Calculated properties

BaRh2P2 (space group I4/mmm) / r2SCAN / C_el: 2.0 J/(mol K)